Simulation summary

Q: What does evGW@r²SCAN give for HNiOCl (Cm) (collinear up-up-down state)?
A: The calculated band-gap energy is 6.11 eV.